DFT results

We ran rev-vdW-DF2 on a 2-atom Ir cluster on bare Si(100), with buckled dimers (p(2×2)) (lowest form found, including any reaction with the surface) (remark: the same calculation in r2SCAN+rVV10 missed its lab check; may include a change of the surface itself; an atom lies within the surface; it reacts with the surface, and a lower structure may well be missing) and found that its energy per atom above the bulk-metal reference is 0.59 eV and its per-atom atomization energy of the supported cluster, to free atoms and the bare surface is 7.12 eV.
We ran PBEsol on r²SCAN geometries on one impact of a neutral 5 eV F atom on m-HfO2(-111) fluorinated to 18.3 F atoms/nm² (incident along the normal, on a line that passes 1.14 Å from F 1.0 Å above the top and 1.30 Å from Hf 0.5 Å below the top, slab at 0 K) (remark: not checked against measurements; one trajectory, not a mean) and found that its lasting energy change (of the relaxed slab holding the F and whatever left it, at rest, over the untouched slab and the free projectile) is -1.32 eV.
When interstitial Zr (Zr(i)) in baddeleyite (ZrO2) (charge -1, spin 1/2, about C1 symmetry, nucleus: O with 5 Zr at 2.12 to 2.34 Å, 4.71 Å from the atom with the most spin) is calculated with r²SCAN on HSE06 geometries, the ¹⁷O CQ is 1.39 MHz and the integrated spin magnetization in the atom's Voronoi volume is 0.007 electrons.
When CHNH2* → CNH2* + H* on Ir(111) is calculated with harmonic transition-state theory on r²SCAN+rVV10//rev-vdW-DF2 (remark: the same calculation in rev-vdW-DF2 missed its lab check on barriers), the log10 kf(200 °C) in s⁻¹ is 5.1, the log10 kf(300 °C) in s⁻¹ is 6.7, the log10 kf(400 °C) in s⁻¹ is 7.8 and the log10 of the backward rate constant in site⁻¹ s⁻¹ at 300 °C and unit coverages is 1.5.
We ran PBEsol + Boltzmann transport with a constant mean free path on famatinite (Cu3SbS4) (structure optimized with r2SCAN) (remark: the same calculation in r2SCAN missed its lab check; it has a gap, or nearly one, in some functional, so may be no metal; the mean Hall coefficient's sign depends on the scattering that is assumed) and found that its 295 K ordinary Hall coeff. (low field, B along a, − for electrons, + for holes) is 20.3 ×10⁻¹⁰ m³/C, its ordinary weak-field Hall coefficient at 295 K with the field along the c axis (negative for electron-like carriers) is -0.186 ×10⁻¹⁰ m³/C and its direction-averaged initial slope dρ_H/dB of the ordinary Hall resistivity at 295 K (negative if electron-like) is 13.5 ×10⁻¹⁰ m³/C.
When a Na substitutional on Mg (Na(Mg)) in MgO (Fm-3m, no. 225) (net charge -1 per defect, number density 1 x 10^20/cm^3, scattering by free charge carriers excluded) is calculated with PBEsol (partly with r²SCAN force constants) + T-matrix and Boltzmann transport (remark: the same calculation in r2SCAN missed its lab check on dopants that give free carriers; the defect's scattering is probably a little low), the lattice thermal conductivity κL at 200 K is 79.7 W/(m K), the lattice thermal conductivity κL at 400 K is 36.7 W/(m K) and the lattice thermal conductivity κL at 600 K is 23.1 W/(m K).
When an O atom (bonded to 2 In and 1 Zn; 2.82 Å from the defect) at interstitial H (charge -1; as H on metal; nearest metals Zn at 1.8 Å, In at 2.0 Å, Ga at 2.8 Å, Ga at 3.1 Å and In at 3.2 Å) in non-crystalline InGaZnO4 is calculated with DFT-r2SCAN (remark: not checked against measurements; a learned potential made the glass; usually not the lowest form at this charge; without the cell's charged background, about 0.2 eV higher per unit of positive charge; with the core hole its sign may differ), the O 1s XPS binding energy shift (initial-state approximation) referenced to the mean of all O sites in the defect-free film is -0.39 eV and the O 1s binding energy shift without final-state effects, relative to the same atom in the absence of the defect is 0.25 eV.
When a H substitutional on N (H(N)) in cubic BN (q = +1, S = 1/2, n_def = 1 × 10²⁰ cm⁻³, no scattering by free electrons or holes) is calculated with r²SCAN + T-matrix and Boltzmann transport (remark: this method missed its lab check on dopants that give free carriers; the defect's scattering is probably a little low; leaves out scattering by the defect's spin or reorientation), the average phonon-defect relaxation rate 1/τ at 3 THz, force-constant change only is 2.0 ns⁻¹, the average phonon-defect relaxation rate 1/τ at 4 THz, force-constant change only is 13 ns⁻¹, the average phonon-defect relaxation rate 1/τ at 6 THz, force-constant change only is 370 ns⁻¹, the average phonon-defect relaxation rate 1/τ at 8 THz, force-constant change only is 48 ns⁻¹, the average phonon-defect relaxation rate 1/τ at 12 THz, force-constant change only is 230 ns⁻¹ and the average phonon-defect relaxation rate 1/τ at 16 THz, force-constant change only is 150 ns⁻¹.
When a C atom (in C12H29HfO4; bonded to 3 H and C; one of 8 alike) of reacted Hf(OiPr)4 (turned into C12H29HfO4 (with H from the slab, on O)) on (101) face of alpha-cristobalite SiO2 carrying 4.9 hydroxyls per square nanometre as single silanols (surface coverage 0.61 nm⁻²) is calculated with r²SCAN on r²SCAN+rVV10 geometries (remark: other products may be lower), the initial-state Bader charge of C (no core hole) is 0.00 e, the net Bader charge of the core-ionized carbon atom, core-hole charge included is -1.10 e, the number of electrons gained by the adsorbate on core-hole formation from Bader analysis, which overestimates the charge transfer is 0.07 and the highest minus lowest initial-state C 1s core-level shift (CLS) among like atoms is 0.61 eV.
When HfCl4 adsorbed on a full inhibitor layer of butanal (bound by butanal → C4H8O*; 0.9 per nm²) on amorphous Si3N4 surface with 4.3 NH2 nm⁻² and 4.3 NH nm⁻² (supercell area of 1.16 nm²) is calculated with ωB97M-V//r²SCAN+rVV10 (remark: not checked against measurements; one patch of a glass that a learned potential made; the slab has a lower form), the non-dissociative adsorption energy (negative if bound) is -2.06 eV.
When the reaction Hf(NMe2)4 → C8H23HfN4* + H* (by C-H scission; Hf(NMe2)4 = tetrakis(dimethylamido)hafnium) at a full inhibitor layer of pyridine (bound by pyridine → C5H4N* + ½ H2; 4.7 per nm²), less one molecule per cell, on clean Cu(111) (10 Pa gas pressure, 1.48 nm² cell) is calculated with transition-state theory on optB88-vdW//r²SCAN+rVV10 (remark: not checked against measurements; a product has no bond to the surface, and might desorb; assumes that the H is carried off; from a constrained structure, not a true saddle; with estimated vibrations), the log10 of the net rate per site in s⁻¹ at 150 °C, ignoring competing reactions is -10.0, the log10 of the net rate per site in s⁻¹ at 250 °C, ignoring competing reactions is -9.2 and the log10 of the net rate per site in s⁻¹ at 350 °C, ignoring competing reactions is -8.6.
When the reaction O-[C3H9Si]* + MoCl5 → O-MoCl4* + [C3H9Si]Cl at a full inhibitor layer of (dimethylamino)trimethylsilane (bound by SiMe3(NMe2) + H* → SiC3H9* + C2H7N; 3.9 per nm²) on amorphous Ta2O5 film surface with an areal OH density of 4.7/nm² (supercell area of 1.27 nm²) is calculated with HSE06-D3(BJ)//r²SCAN+rVV10 (remark: not checked against measurements; one patch of a glass that a learned potential made; other bonds change too; the slab has a lower form), the reaction energy from the separated reactants to the adsorbed products is 1.12 eV and the ΔE, separated reactants → separated products is -1.13 eV.
We ran r²SCAN+rVV10 on a NbN(110)/FE-Hf0.5Zr0.5O2(001) (Pca2_1)/NbN(110) junction at zero bias (short circuit) (cation-ordered monodomain film of 8 cation layers, rocksalt NbN electrodes strained to the film lattice, sharp interfaces, P relative to cubic fluorite) (remark: the same calculation in HSE06 missed its lab check) and found that its EC − EF at the interface that the polarisation points away from is 1.77 eV, its n-type SBH (polarization into the interface) is 0.43 eV, its hole Schottky barrier height with polarization pointing away from the interface is 2.82 eV and its hole Schottky barrier height with polarization pointing toward the interface is 4.17 eV.
We ran binary-encounter-Bethe (BEB) theory on Hartree-Fock orbitals with an ωB97M-V threshold on gaseous SiBr (name: bromosilylidyne radical) (remark: not checked against measurements) and found that its maximum total EI cross section is 8.18 Å² and its electron energy at the ionization cross section maximum is 54 eV.
When WHCl5* → WCl5* + H* on W(110) is calculated with harmonic transition-state theory on RPBE//rev-vdW-DF2 (remark: a pose with a barely broken bond is lower; the saddle is mainly another motion than the bond's breaking), the log10 kf(200 °C) in s⁻¹ is 12.7, the log10 kf(300 °C) in s⁻¹ is 12.7 and the log10 kf(400 °C) in s⁻¹ is 12.8.
When Cl_S in the top S plane paired with the nearest-site Cl_S in the bottom plane of free-standing ML 2H-MoS2 is calculated with r²SCAN+rVV10 (remark: not checked against measurements), the complex binding energy for neutral defects (isolated defects minus complex) is 0.24 eV.
We ran DFT-r2SCAN on O_C at the Si-core 30° Shockley partial in the basal plane of SiC (P63mc, no. 186) (4H polytype, Burgers vector 1/3⟨1-100⟩, line along ⟨11-20⟩, glide plane (0001), core structure: glide set, with its core atoms paired along the line, one defect per 12.3 Å of line) and found that its nearest-neighbor distance of O at the dislocation core, charge state +1 is 1.81 angstrom, its Löwdin charge on O at the dislocation core in charge state +1 is -0.72 e, its Hirshfeld μ(O), core site, charge state +1 is 0.07 Bohr magnetons, its core-centre distance of the minimum-energy site, charge +1 is 3.1 angstrom and its ΔV/V (Voronoi) of its most favorable site in the clean core (q = +1) is 7.5 %.
We ran RPBE//rev-vdW-DF2 on CHNH* → CH* + NH* on Si-terminated PtSi(011) (b < a < c) and found that its reaction barrier measured from the adsorbed reactant is 2.17 eV.
When orthorhombic Pca2_1 HfO2 doped with Sn on 3.12% of the cation sites, with uncompensated vacancies on 3.12% of the O sites (σ = 0, one Hf31SnO62 SQS supercell, coherent polarization reversal with polar/spacer layer exchange) is calculated with DFT (LDA) (remark: the same calculation in r2SCAN+rVV10 missed its lab check; another path to the same state is lower; real films switch at far lower fields), the theoretical intrinsic coercivity from the steepest slope of the polarization-reversal path, forward is 19.3 MV/cm and the intrinsic Ec from the steepest slope of the path (backward) is 18.4 MV/cm.
When adsorbed N2 on Si-terminated CoSi2(111) is calculated with r²SCAN+rVV10//rev-vdW-DF2 (remark: the same calculation in rev-vdW-DF2 missed its lab check), the adsorption energy (negative values indicate binding) is -0.10 eV and the formation energy relative to NH3(g) and H2(g) is 1.89 eV.
When the N_O defect in a-In-Ga-Zn-O with a cation ratio of In:Ga:Zn = 5:1:3 (O site with d(O–Zn) = 2.10 Å and d(O–In) = 2.10, 2.12, 2.33 Å in the defect-free cell, εF at CBM, μ = ½E(N2) and ½E(O2)) is calculated with DFT-r2SCAN (remark: a learned potential made the glass; not checked against measurements, and a related check on crystals missed; a single hole may be bound too weakly; one site in one model), the E_f (q = 0) is 4.96 eV.
We ran r²SCAN+rVV10 on a shorted metal-ferroelectric-metal structure of Pca2_1 Hf0.5Zr0.5O2(111) with Ru(0001) as top and bottom electrodes (6 cation planes thick, ordered alloy, hcp Ru strained to fit the film, abrupt single-domain model, polarization counted from cubic fluorite, polarized from bottom to top, with one added H atom just above cation plane 1 from the bottom (by its place in the cubic fluorite), one per 45 Å², neutral cell, planes counted from the interface that the polarization points away from) (remark: not checked against measurements) and found that its defect-induced band shift in cation layer 1 with respect to the Fermi level is -0.16 eV, its defect-induced band shift in cation layer 2 with respect to the Fermi level is -0.27 eV, its defect-induced band shift in cation layer 3 with respect to the Fermi level is -0.21 eV, its defect-induced band shift in cation layer 4 with respect to the Fermi level is -0.12 eV, its defect-induced band shift in cation layer 5 with respect to the Fermi level is -0.06 eV and its defect-induced band shift in cation layer 6 with respect to the Fermi level is 0.00 eV.
We ran PBE0-D3(BJ)//ωB97X-D3(BJ) on gaseous NiPr (name: isopropylnitrene) (remark: this method's mean absolute error is over its lab check's limit) and found that its adiabatic electron affinity (EA_a) is 0.23 eV.
We ran rev-vdW-DF2 on the cyclo[C(CH3)CH2CH2CHCHCH] surface species on molybdenum (110) (remark: this method missed its lab check on binding energies) and found that its adsorption free energy in the harmonic approximation at 200 °C and 10 Pa is -1.26 eV, its adsorption free energy in the harmonic approximation at 300 °C and 10 Pa is -0.96 eV and its adsorption free energy in the harmonic approximation at 400 °C and 10 Pa is -0.66 eV.
When the reaction Si-CH3 + H2 → Si-H + CH4 of one molecule with one Si-CH3 bond in OSG network (SiCOH) of composition Si27C18O45H54 with 1.5 silicon atoms per CH3 group (a single 1.84 Å bond, picked for its low product energy, between the attacked Si (bound to 3 O, 1 C) and the leaving C (bound to 3 H, 1 Si, angles to the bond 107°, 112°, 113°)) is calculated with r²SCAN+rVV10 (remark: this method missed its lab check on reaction energies; the glass is a bond-switching model), the ΔEr (free gas + empty glass → reacted glass + free gaseous byproduct, < 0 if favorable) is -0.15 eV.
We ran ωB97M-V//ωB97X-D3(BJ) on gas-phase fragmentation of the InCl2(NH2)⁻ anion to InCl2⁻ and neutral NH2 (remark: not checked against measurements) and found that its dissociation energy at 0 K is 1.39 eV.
We ran ωB97M-V//PBE0-D3(BJ) on the gas-phase reaction [La(NEt2)3]2 → 2 La(NEt2)3 (remark: not checked against measurements) and found that its dissociation enthalpy ΔH at 298 K is 213.0 kJ/mol, its ΔG_rxn at 298 K and 1 bar is 146 kJ/mol, its ΔG_rxn at 500 K and 1 bar is 99 kJ/mol and its ΔG_rxn at 700 K and 1 bar is 53 kJ/mol.
We ran scalar-relativistic PBE0 on the cesium–lutetium neutral-atom pair in isolation (lowest electronic state found, relative to the separated-atom limit) (remark: not checked against measurements) and found that its interaction energy at a separation of 2.6 Å is 0.960 eV, its interaction energy at a separation of 2.8 Å is 0.322 eV, its interaction energy at a separation of 3 Å is -0.027 eV and its interaction energy at a separation of 3.25 Å is -0.224 eV.
When dissociation of adsorbed CH3CH(CH3)NH2 into CH3CH(CH3)NH* and H* on Al-terminated θ-CuAl2(001) is calculated with optB88-vdW//rev-vdW-DF2 (remark: not checked against measurements), the energy change of the surface reaction, each species adsorbed on its own is -0.47 eV.
We ran HSE06 on r²SCAN+rVV10 geometries on wurtzite AlN with 16.7% Y on the cation sublattice (zero pressure, single Al40Y8N48 SQS realization, uniform (no nucleation or domain walls) switching through the layered hexagonal structure) and found that its calculated energy gap (at the transition state) is 3.29 eV.
When the initial uptake of GeCl4 with no inhibitor on bare Si(100), with buckled dimers (p(2×2)) versus dried amorphous SiO2, with strained, exposed Si and 1.4 free OH per nm² (10 Pa precursor partial pressure) is calculated with transition-state theory on optB88-vdW//r²SCAN+rVV10 (no better than guessing on published processes) (remark: r2SCAN+rVV10 missed its lab check on sticking probabilities; first steps on ideal surfaces, not a film's selectivity; one patch of a glass that a learned potential made; the limits are for a further step that takes 1 s or no time; the slab has a lower form; this approach missed its lab check on selectivity; uptake on bare Si may be too low), the lower limit of log10 of the uptake-rate selectivity for bare Si over dried SiO2 at 400 °C is 3.2, the lower limit of log10 of the uptake-rate selectivity for bare Si over dried SiO2 at 500 °C is 3.0, the lower limit of log10 of the uptake-rate selectivity for bare Si over dried SiO2 at 600 °C is 2.7, the upper bound of the log10 uptake rate on bare silicon relative to dried SiO2 at 400 °C is 6.8, the upper bound of the log10 uptake rate on bare silicon relative to dried SiO2 at 500 °C is 6.1 and the upper bound of the log10 uptake rate on bare silicon relative to dried SiO2 at 600 °C is 5.5.
When the (111) HfSi surface (Pnma, no. 62) (outer planes as cut: Si/Hf/Si/Hf at depths of 0.0/0.7/0.8/1.1 Å, axes: 6.9 × 3.8 × 5.2 Å) is calculated with rev-vdW-DF2 (remark: not checked against measurements), the WF is 4.42 eV.